Relaxed structures from a DFT study of the reaction O-H* + Sn(NMe2)4 → O-Sn(NMe2)3* + HNMe2 (first ligand exchange) on Si(100)-(2×1), with one OH and one H on each dimer, and every OH on the same side of the row

They can include metastable forms and reference structures, such as a clean host or a free molecule. Learned potentials proposed many of the starting structures, and made any amorphous part.

A slab (C6H41N3O4Si56Sn), relaxed in r2SCAN+rVV10 with the first 32 atoms held:
111
Lattice="10.8715 0 0 0 10.8715 0 0 0 30" pbc="T T F"
H 0.806 0.806 6.006
H 6.239 0.804 6
H 1.912 1.912 6.006
H 7.35 1.914 6
H 3.524 3.524 6.006
H 8.957 3.522 6
H 4.63 4.63 6.006
H 10.068 4.632 6
H 0.804 6.239 6
H 6.242 6.242 6.006
H 7.348 7.348 6.006
H 1.914 7.35 6
H 3.522 8.957 6
H 8.959 8.959 6.006
H 4.632 10.068 6
H 10.066 10.066 6.006
Si 0 0 6.928
Si 5.436 0 6.928
Si 2.718 2.718 6.928
Si 8.154 2.718 6.928
Si 0 5.436 6.928
Si 5.436 5.436 6.928
Si 2.718 8.154 6.928
Si 8.154 8.154 6.928
Si 4.077 1.359 8.287
Si 9.513 1.359 8.287
Si 1.359 4.077 8.287
Si 6.795 4.077 8.287
Si 4.077 6.795 8.287
Si 9.513 6.795 8.287
Si 1.359 9.513 8.287
Si 6.795 9.513 8.287
Si 8.132 0.024 9.645
Si 5.46 2.698 9.643
Si 10.848 2.738 9.646
Si 8.178 5.406 9.642
Si 2.696 5.46 9.643
Si 0.024 8.136 9.642
Si 5.412 8.177 9.642
Si 2.731 10.855 9.647
Si 1.346 1.358 10.938
Si 4.081 4.081 10.92
Si 6.794 6.788 10.91
Si 9.519 9.52 10.923
Si 6.799 1.364 11.081
Si 9.509 4.066 11.085
Si 1.36 6.798 11.077
Si 4.074 9.517 11.075
Si 2.728 2.716 12.234
Si 5.45 5.429 12.244
Si 8.169 8.134 12.216
Si 10.863 10.868 12.276
Si 5.44 0 12.467
Si 8.161 2.702 12.499
Si 0.005 5.428 12.465
Si 2.721 8.158 12.475
Si 4.011 1.426 13.721
Si 1.435 4.008 13.711
Si 6.729 4.138 13.739
Si 4.154 6.729 13.716
Si 9.448 6.851 13.71
Si 6.88 9.429 13.678
Si 1.294 9.572 13.744
Si 9.568 1.271 13.788
Si 2.215 0.511 14.935
Si 4.91 3.233 14.93
Si 3.211 4.952 14.939
Si 7.653 5.946 14.932
Si 5.947 7.665 14.926
Si 10.368 8.631 14.935
Si 0.511 2.24 14.962
Si 8.622 10.315 14.99
H 2.613 0.16 16.335
H 5.228 2.878 16.346
H 8.025 5.601 16.341
H 10.727 8.209 16.325
O 0.145 2.79 16.459
O 2.759 5.388 16.481
O 5.491 8.117 16.467
O 8.039 10.542 16.514
H 8.298 2.961 16.775
H 6.056 8.8 16.848
H 3.278 6.1 16.868
H 8.471 0.346 17.13
H 6.937 2.112 17.516
C 7.912 2.565 17.717
H 0.379 5.081 17.718
H 1.289 9.75 17.804
N 8.819 1.54 18.245
H 10.467 10.067 18.203
Sn 10.788 2.169 18.304
H 7.761 3.403 18.412
C 0.616 10.122 18.589
H 3.038 0.456 18.656
C 0.268 5.109 18.801
N 0.944 0.601 19.005
H 10.158 5.543 19.049
H 1.04 5.785 19.189
H 7.361 0.472 19.31
C 2.321 0.753 19.435
N 0.452 3.784 19.368
H 0.689 9.434 19.442
C 8.311 0.985 19.499
H 2.526 1.79 19.706
H 9.016 0.257 19.905
H 2.51 0.124 20.315
H 8.127 1.755 20.261
C 0.316 3.749 20.81
H 0.444 2.73 21.184
H 10.212 4.121 21.16
H 1.091 4.371 21.277
